DFT results

1. Ga5N2PAs2 [Imm2]: AM05 DOS within ~0.2 eV of EF 0.015 states/eV per atom
2. InTi2N [P6_3/mmc], (10-10) in-plane biaxial strain of +1.6%: r2SCAN-L DOS within ~0.2 eV of EF 0.565 states/eV per atom
3. MoPt2S6 [C2/m]: rev-vdW-DF2 DOS within ~0.2 eV of EF 0.377 states/eV per atom, spin polarisation in the vicinity of the Fermi level 16.20 %, maximum atom-resolved spin moment 1.200 μB
4. MoMn2 [C2/m]: DFT (r2SCAN) (remark: doubtful) DOS within ~0.2 eV of EF 0.876 states/eV per atom, spin polarisation in the vicinity of the Fermi level -3.98 %, maximum atom-resolved spin moment 3.390 μB